First-principles data

Measurements on unstrained SrHfO3 (orthorhombic perovskite, Pnma) find a density of 7.6 g/cm³.
Q: What does HSE06 hybrid DFT give for tetragonal SrHfO3 in I4/mcm (-1.5% uniaxial strain along [110])?
A: The lattice constant a is 5.693 Å, the lattice constant c is 8.282 Å, the density is 7.773 g/cm³, the mean distance to the nearest neighbour is 2.167 Å, the shortest distance from Hf to its first shell of neighbours is 2.044 Å and the longest distance from Hf to its first shell of neighbours is 2.073 Å.